DFT results

Au2Zn (Cmc21); r2SCAN+SOC; formation energy per atom -0.15 eV/atom
tetragonal CsCuC2 (P4_2/mmc); PET-OMAD-S (machine-learned potential); cell volume per atom 27.2 A^3/atom
hexagonal Hf2ZrAl6 (P6/mmm); HISS; density of electronic states g(E) within roughly 0.2 eV on either side of the Fermi level 0.358 states/eV per atom
cubic Y3AlO (Pm-3m); r²SCAN; density of electronic states g(E) within roughly 0.2 eV on either side of the Fermi level 0.581 states/eV per atom; VRH shear modulus G 54.63 GPa; E_Hill 136.2 GPa; C11 161.1 GPa; C12 53.56 GPa; C44 55.20 GPa
trigonal ordered Mg0.25Hg0.25Zn0.5Te (P3m1); HSE06; calculated direct band gap 1.303 eV; hole effective mass (harmonic mean over directions) 0.263 m_e
tetragonal HfIrRhSn (I-4m2); PBEsol; K0 213 GPa
monoclinic ordered FrTlI1.5Br0.5 (Pm), -2% uniaxial strain along [001]; HSE06 (remark: without LO-TO splitting); highest phonon wavenumber at q = 0 (without LO–TO splitting) 69 cm⁻¹
monoclinic ordered TaGe0.5Si1.5 (C2); PBEsol; K0 178 GPa